Computed values

Within DFT (PBE), rhombohedral Cs$_{4}$PBr (R-3m) is found to have an E$_{form}$ of -0.7 eV per atom. orthorhombic Si$_{3}$Ge$_{2}$C$_{3}$ (Fmm2) was studied in PET-OMat-S (machine-learned potential), where its E$_{form}$ equals 0.3 eV per atom. Within DFT (PBEsol), hexagonal MgLu (P-6m2) is found to have an E$_{form}$ of 0.1 eV per atom. Within DFT (PBEsol), tetragonal HfZrSiGeO$_{8}$ (I-4m2) (remark: doubtful: it includes the strain energy of another functional's geometry) is found to have an E$_{form}$ of -3.0 eV per atom. An ultrathin sheet of monoclinic TiSnSe$_{4}$ (P2/m) (1 layer) was studied in PET-OMat-S (machine-learned potential) (remark: doubtful: it includes the strain energy of another functional's geometry), where its E$_{form}$ equals -0.7 eV per atom. Within DFT (r2SCAN), Fe4Sb3AsS4 (P1) (remark: doubtful: it includes the strain energy of another functional's geometry) is found to have an E$_{form}$ of -0.3 eV per atom. Within DFT (PBEsol), tetragonal KAgTe (P4/nmm) is found to have an E$_{form}$ of -0.6 eV per atom. Within PET-MAD-S 1.6 (machine-learned potential), Ga2C3N6 (R-3c) is found to have an E$_{form}$ of -0.1 eV per atom. Within rev-vdW-DF2, rhombohedral GeSb$_{2}$Se$_{2}$Te$_{2}$ (R3m) is found to have an E$_{form}$ of -0.2 eV per atom. Within PET-OMat-S (machine-learned potential), monoclinic ZnIn$_{2}$Te$_{3}$Se (Cm) is found to have an E$_{form}$ of -0.4 eV per atom. MnBi2S4 (R-3m) was studied in rev-vdW-DF2, where its E$_{form}$ equals -0.5 eV per atom. Within DFT (PBEsol), Cs4SnPb3F12 (Im-3m) is found to have an E$_{form}$ of -2.5 eV per atom. Within DFT (r2SCAN), a sheet of WVS4 (Pmmn) (1 layer) (remark: doubtful: it includes the strain energy of another functional's geometry) is found to have an E$_{form}$ of -0.9 eV per atom. orthorhombic MgGeN2 (Pna21) was studied in PBE+D3 (remark: doubtful: it includes the strain energy of another functional's geometry), where its E$_{form}$ equals -0.6 eV per atom. A sheet of AsN (Cmc21) (1 layer) was studied in DFT-LDA, where its E$_{form}$ equals 0.2 eV per atom. ordered In0.5Ga0.5AlO3 (R3) was studied in PBE+D3(BJ), where its E$_{form}$ equals -2.4 eV per atom.